DFT results

We ran r²SCAN on an extra Ni atom in amorphous Ga2O3 (charge +3, mean over cells' lowest sites) (remark: a learned potential made the glass) and found that its Bader charge of Ni is 1.42 e and its net spin moment is 2 μB.
When Ni on P's site in MoP (space group P-6m2) is calculated with r²SCAN, the Bader charge of Ni is -0.40 e, the magnetic moment of Ni is 0 μB, the relaxation volume is -0.2 Å³, the shortest Ni-Mo distance is 2.49 Å and the shortest Ni-P distance is 3.11 Å.
We ran r²SCAN on amorphous Al2SiO5 with one added Ni atom (total cell charge +3, mean over cells of the lowest-energy site) (remark: a learned potential made the glass) and found that its Bader charge of Ni is 1.48 e and its net spin moment is 2 μB.
When Ni at the Si position (NiSi) in Mo3Si (space group Pm-3n, cubic) is calculated with r²SCAN, the Bader charge of Ni is -0.57 e, the magnetic moment of Ni is 0 μB, the relaxation volume is -0.9 Å³ and the shortest Ni-Mo distance is 2.72 Å.
When amorphous Ta2O5 with one added Ni atom (q = 0, mean over supercells) is calculated with r²SCAN (remark: a learned potential made the glass), the Bader charge of Ni (at the start of migration) is 0.42 e, the net spin moment (at the start of migration) is 0.0 μB, the distance from Ni to its nearest atom (at the start of migration) is 1.85 Å and the strain energy of the glass (at the start of migration) is 1.16 eV.